| compound | system | theory | remark | result |
|---|---|---|---|---|
| short-circuited W(110)/ZrO$_2$(001)/W(110) capacitor with a polar Pca2_1 film | 8 cation planes thick, bcc W strained to fit the film, abrupt single-domain model, polarization counted from cubic fluorite, with 1/2 O added for each outermost cation at its top interface, polarized away from the top interface | LDA on r2SCAN+rVV10 geometries | not checked against measurements | top-interface n-type SBH change from its stoichiometric value -0.06 eV |
| a shorted capacitor of polar (Pca21) ZrO2 (111) between Ru(0001) electrodes | 6 cation planes thick, hcp Ru strained to fit the film, abrupt single-domain model, polarization counted from cubic fluorite, with 1 O removed for each outermost cation at its top interface, polarized away from the top interface | RPBE on r2SCAN+rVV10 geometries | not checked against measurements | top-interface n-type SBH change from its stoichiometric value -0.19 eV |
| capacitor at V = 0 (film: wurtzite Al$_{0.67}$Sc$_{0.33}$N (0001), both electrodes: TiN (111) with Ti termination) | 8 cation planes thick, ordered alloy with zigzag chains of the rarer cation, rock-salt TiN strained to fit the film, single domain, with 1/3 F added for each outermost cation at its top interface, polarized away from the top interface | r2SCAN+rVV10 | not checked against measurements; the electrode is strained by up to 5.6%; an interface reacted; a band edge is near the Fermi level in r2SCAN+rVV10, so carriers may spill into the film | top-interface n-type SBH change from its stoichiometric value -0.44 eV |
| short-circuited Mo(110)/HfO$_2$(001)/Mo(110) capacitor with a polar Pca2_1 film | 8 cation planes thick, bcc Mo strained to fit the film, abrupt single-domain model, polarization counted from cubic fluorite, with 1 O removed for each outermost cation at its top interface, polarized toward the top interface | RPBE on r2SCAN+rVV10 geometries | not checked against measurements | top-interface n-type SBH change from its stoichiometric value -1.62 eV |
| Pt(001)/P4mm-BaTiO$_3$(001)/Pt(001) junction in short circuit | 17 cation planes thick, ending in BaO, fcc Pt strained to fit the film, abrupt single-domain model, with Ca in place of all the outermost cations at its top interface, polarized away from the top interface, reached by spontaneous reversal from the opposite polarity | TASK on r2SCAN+rVV10 geometries | not checked against measurements | shift of the top interface's electron barrier from the stoichiometric interface's (with the stoichiometric capacitor polarized the opposite way) -0.14 eV |
| shorted Hf$_{0.5}$Zr$_{0.5}$O$_2$-based FeCAP (Pca21 phase, (111) orientation) with Pt(111) electrodes | 6 cation planes thick, ordered alloy, fcc Pt strained to fit the film, abrupt single-domain model, polarization counted from cubic fluorite, with Ta in place of all the outermost cations and 1/2 O added for each outermost cation at its top interface, polarized toward the top interface | r2SCAN+rVV10 | not checked against measurements; an electrode reconstructed; an electrode reconstructed in the reference capacitor | top-interface n-type SBH change from its stoichiometric value -0.42 eV |
| capacitor at V = 0 (film: wurtzite AlN (0001), both electrodes: TiN (111) with Ti termination) | 8 cation planes thick, rock-salt TiN strained to fit the film, abrupt single-domain model, with 1/3 N removed for each outermost cation at its top interface, polarized toward the top interface | PBEsol on r2SCAN+rVV10 geometries | not checked against measurements; sensitive to spin; sensitive to spin in the reference capacitor | top-interface n-type SBH change from its stoichiometric value -0.59 eV |
| short-circuited Mo(110)/Hf$_{0.5}$Zr$_{0.5}$O$_2$(001)/Mo(110) capacitor with a polar Pca2_1 film | 8 cation planes thick, ordered alloy, bcc Mo strained to fit the film, abrupt single-domain model, polarization counted from cubic fluorite, with Mo in place of all the outermost cations and 1 O added for each outermost cation at its top interface, polarized away from the top interface | RPBE on r2SCAN+rVV10 geometries | not checked against measurements; sensitive to spin; the film became distorted at an interface | top-interface n-type SBH change from its stoichiometric value 1.05 eV |
| shorted Hf$_{0.5}$Zr$_{0.5}$O$_2$-based FeCAP (Pca21 phase, (111) orientation) with Ir(111) electrodes | 6 cation planes thick, ordered alloy, fcc Ir strained to fit the film, abrupt single-domain model, polarization counted from cubic fluorite, with 1/2 O added and 1/2 H added for each outermost cation at its top interface, polarized away from the top interface | LDA on r2SCAN+rVV10 geometries | not checked against measurements | top-interface n-type SBH change from its stoichiometric value 0.39 eV |
| shorted Hf$_{0.5}$Zr$_{0.5}$O$_2$-based FeCAP (Pca21 phase, (111) orientation) with Rh(111) electrodes | 6 cation planes thick, ordered alloy, fcc Rh strained to fit the film, abrupt single-domain model, polarization counted from cubic fluorite, with 1/2 O removed and 1/2 N added for each outermost cation at its top interface, polarized away from the top interface | LDA on r2SCAN+rVV10 geometries | not checked against measurements | top-interface n-type SBH change from its stoichiometric value -0.17 eV |
| ferroelectric o-phase (Pca21) Hf$_{0.5}$Zr$_{0.5}$O$_2$ (001) layer between two grounded O-terminated RuO$_2$ (100) contacts | 8 cation planes thick, ordered alloy, rutile RuO2 strained to fit the film, abrupt single-domain model, polarization counted from cubic fluorite, with 1 O removed for each outermost cation at its top interface, polarized toward the top interface | RPBE on r2SCAN+rVV10 geometries | not checked against measurements; an electrode reconstructed; sensitive to spin in the reference capacitor; the reference film became distorted at an interface | top-interface n-type SBH change from its stoichiometric value 0.25 eV |
| a shorted capacitor of polar (Pca21) Hf0.5Zr0.5O2 (001) between Ti-ended TiN(111) electrodes | 8 cation planes thick, ordered alloy, rock-salt TiN strained to fit the film, single domain, polarization counted from cubic fluorite, with Ga in place of all the outermost cations and 1/2 O removed for each outermost cation at its top interface, polarized toward the top interface | PBEsol on r2SCAN+rVV10 geometries | not checked against measurements; an interface reacted; the reference film became distorted at an interface | top-interface n-type SBH change from its stoichiometric value 1.09 eV |
| a shorted capacitor of polar (Pca21) Hf0.5Zr0.5O2 (001) between Si-ended CoSi2(001) electrodes | 8 cation planes thick, ordered alloy, fluorite-type CoSi2 strained to fit the film, abrupt single-domain model, polarization counted from cubic fluorite, with 1/2 O removed for each outermost cation at its top interface, polarized toward the top interface | TASK on r2SCAN+rVV10 geometries | not checked against measurements; the electrode is strained by up to 5.1% | top-interface n-type SBH change from its stoichiometric value -0.30 eV |
| a shorted capacitor of polar (Pca21) ZrO2 (001) between Ti-ended TiN(111) electrodes | 8 cation planes thick, rock-salt TiN strained to fit the film, abrupt single-domain model, polarization counted from cubic fluorite, with 1 O removed for each outermost cation at its top interface, polarized toward the top interface | TASK on r2SCAN+rVV10 geometries | not checked against measurements; a band edge is near the Fermi level in r2SCAN+rVV10, so carriers may spill into the film; electrons in the film probably pin an interface's barrier; the film became distorted at an interface; a band edge is near the Fermi level in r2SCAN+rVV10, so carriers may spill into the film in the reference capacitor; electrons in the film probably pin an interface's barrier in the reference capacitor | top-interface n-type SBH change from its stoichiometric value -0.20 eV |
| a shorted capacitor of polar (Pca21) Hf0.5Zr0.5O2 (001) between W(110) electrodes | 8 cation planes thick, ordered alloy, bcc W strained to fit the film, abrupt single-domain model, polarization counted from cubic fluorite, with 1/2 H added for each outermost cation at its top interface, polarized toward the top interface | LDA on r2SCAN+rVV10 geometries | not checked against measurements | top-interface n-type SBH change from its stoichiometric value -0.14 eV |
| a shorted capacitor of polar (Pca21) HfO2 (001) between Ti-ended TiN(111) electrodes | 8 cation planes thick, rock-salt TiN strained to fit the film, abrupt single-domain model, polarization counted from cubic fluorite, with 1/2 F added for each outermost cation at its top interface, polarized toward the top interface | PBEsol on r2SCAN+rVV10 geometries | not checked against measurements | top-interface n-type SBH change from its stoichiometric value -0.44 eV |